Simulation summary

Crystal; Symmetry; System; Method; Remark; Result
an isolated pair of neutral Ru and Os atoms; -; lowest electronic state found, relative to the separate atoms; scalar-relativistic CCSD(T); "not checked against measurements; lacks spin-orbit coupling, which matters here"; "V(r = 1.1 Å) 140.5 eV; V(r = 1.2 Å) 83.31 eV; V(r = 1.3 Å) 48.16 eV; V(r = 1.4 Å) 26.69 eV; V(r = 1.5 Å) 13.73 eV; V(r = 1.6 Å) 5.983 eV"
gas-phase reaction SF5Cl⁻ → SF5 + Cl⁻; -; -; ωB97M-V//ωB97X-D3(BJ); not checked against measurements; 0 K dissociation energy 1.56 eV
SrAg2Si2; I4/mmm; -; RPBE; not checked against measurements; "Fermi surface area (both spin channels included) 19.3 Å⁻²; vF (Fermi-surface average) 8.49 ×10⁵ m/s; density of states at the Fermi level 0.302 states/(eV atom)"
gas-phase dissociation AlMe2(OCH2CF3) → AlMe(OCH2CF3) + CH3; -; -; PBE0-D3(BJ)//ωB97X-D3(BJ); not checked against measurements; bond dissociation energy at 0 K 3.41 eV
In-Zn-O in the amorphous phase (In:Zn at. ratio 1:2); -; O atom (bonded to 4 Zn at 1.95 to 2.03 Å), pristine structure from quench run 2; r2SCAN with semicore states; "such values missed their lab check; a learned potential made the glass"; ¹⁷O QCC (C_Q) 2.37 MHz
bare NiAl(110) surface; -; "surface Al atom (bonded to 6 Ni and 2 Al, and to N of the adsorbate; 0.2 Å above the adsorbate-free surface's top heavy atom; one of 2 alike) beside intact adsorbed SiH(NMe2)3, adsorbate coverage of 1.08 per nm²"; PBEsol ΔSCF on r2SCAN+rVV10 geometries; "its lab check passed, but had no case like this; its calibration, in a metal, may not carry over; at best metastable, as a reacted form is lower"; Al 2p3/2 core-electron binding energy (CEBE) from EF on a scale anchored to one measured line 72.72 eV
gas-phase ion-pair dissociation e⁻ + SiHF2I → SiHF2⁺ + I⁻ + e⁻; -; -; r2SCAN-D4//ωB97X-D3(BJ); not checked against measurements; thermochemical reaction threshold ΔE(0 K) 8.81 eV
amorphous HfO2 with 6.7 OH per nm²; -; "reaction Hf(NEtMe)4 → HfC12H32N4(H)* (in which the surface's O-H bond parts, with what it took from the surface in brackets; Hf(NEtMe)4 = tetrakis(ethylmethylamido)hafnium) at a full inhibitor layer of acetylacetone (enol) (bound by Hacac + OH* → C5H7O2* + H2O; 3.3 per nm²), less one molecule per cell,, 1.19 nm² cell"; r2SCAN+rVV10; "not checked against measurements; one patch of a glass that a learned potential made"; "saddle-point energy relative to the isolated reactants 0.08 eV; transition-state destabilization by the inhibitor (positive if raised), inhibited minus uninhibited surface at their respective best sites 1.69 eV"
P21/c ZrO2 co-doped with 12.5% Sc on the cation sublattice and 6.25% F on the anion sublattice; -; 0 GPa, Zr28Sc4O60F4 quasirandom supercell, single configuration; HSE06 on r2SCAN+rVV10 geometries; not checked against measurements; "offset of the highest occupied level from that of the polar Pca2_1 phase, aligned at the anions -0.01 eV; conduction band minimum relative to that of the polar Pca21 phase (aligned at the anions) -0.22 eV"
β-Si3N4(0001) with 6.0 OH and 6.0 NH per nm²; -; reaction O-H* + RuCp2 → O-Ru(C5H5)* + CpH (RuCp2 = bis(cyclopentadienyl)ruthenium), 1.50 nm² cell; r2SCAN+rVV10; the slab has a lower form; "partial charge of the reacting O atom at the transition state from Bader analysis -1.58 e; partial charge of the reacting H atom at the transition state from Bader analysis 0.14 e; partial charge of the reacting Ru atom at the transition state from Bader analysis 0.80 e"
4H-silicon carbide; -; Be_C defect, quasi-cubic C site, spin moment 3 μB in charge state +1 and 2 μB in charge state 0; HISS; "one charge is never the lowest (negative U); the same atoms are lower as another defect; the spin is unsure; such values missed their lab check"; "vertical emission energy for recombination of a conduction band electron with the defect in charge state +1 1.74 eV; vertical absorption energy for exciting an electron from the defect at charge 0 to the conduction band 2.75 eV; vertical photoluminescence energy for hole capture at charge 0 0.93 eV; vertical hole photoionization energy of the defect in charge state +1 1.94 eV"
triply charged cation [Ga(CH4N2S)(H2O)5]³⁺ in water; -; "octahedral, singlet, ligand bound by 1 S; ligand, in any protonation state: thiourea"; ωB97M-V/SMD//B3LYP-D4 with no outer waters; -; "net atomic charge of gallium from intrinsic atomic orbitals 1.21 e; intrinsic atomic orbital charge on the thiourea ligand 0.54 e; mean q_IAO per H₂O ligand 0.25 e; highest IAO charge on any H atom 0.457 e"
(110) surface of molybdenum with a 2×1 superstructure of oxygen in threefold hollows at half-monolayer coverage; -; Hf atom (bonded to 4 O, and to 2 O of the surface) of intact adsorbed Hf(OMe)4, adsorbate coverage of 0.89 per nm²; RPBE ΔSCF on r2SCAN+rVV10 geometries; "not checked against measurements; less sure for a transition metal in a compound"; core-level Hf 4f7/2 binding-energy shift (relative to Hf bonded to 4 O in gaseous Hf(OMe)4, after adding the adsorbate-free surface's work function) -0.26 eV
film of SiO2 on (110) Si0.75Ge0.25 fully strained to Si; -; "Si dangling bond (backed by three O) (charge 0; spin moment 1 μB; 4.3 Å into the amorphous SiO2 from the interface; nearest its centre are Si at 0.0 Å, O at 1.6 Å and O at 1.6 Å) in a stack"; PBEsol on HSE06 geometries; "atoms' shifts narrowly missed their lab check; one small model of the interface"; "initial-state Si 2p binding energy shift due to the defect, for a single atom 0.0 Å from the defect centre 0.32 eV; defect-induced ΔEB(O 1s) (initial state, averaged over 3 atoms 1.6 Å from the defect center) 0.11 eV; initial-state Si 2p binding energy shift due to the defect, for a single atom 2.9 Å from the defect centre 0.03 eV; initial-state Si 2p binding energy shift due to the defect, for a single atom 3.0 Å from the defect centre 0.02 eV; initial-state Si 2p binding energy shift due to the defect, for a single atom 3.2 Å from the defect centre 0.03 eV; initial-state O 1s binding energy shift due to the defect, for a single atom 3.2 Å from the defect centre 0.02 eV"
free-standing ZrO2 slab (parent phase: non-polar orthorhombic Pbcn, orientation: (010), cation layers: 5); -; indices based on a 5.0 × 5.6 × 5.2 Å unit cell, bare surfaces; r2SCAN+rVV10; "not checked against measurements; the Pbcn crystal isn't quite a minimum; it may have no barrier to the lower form; only metastable"; "average Bader charge per cation in cation layer 1 from the higher-E_vac surface 2.56 e; average Bader charge per cation in cation layer 2 from the higher-E_vac surface 2.69 e; average Bader charge per cation in cation layer 3 from the higher-E_vac surface 2.69 e; average Bader charge per cation in cation layer 4 from the higher-E_vac surface 2.69 e; average Bader charge per cation in cation layer 5 from the higher-E_vac surface 2.56 e"
reaction WF(NH2)(g) + e⁻ → W(NH2)⁻(g) + F(g); -; -; ωB97M-V//ωB97X-D3(BJ); "not checked against measurements; a ground state's spin is unsure"; thermochemical reaction threshold ΔE(0 K) 5.61 eV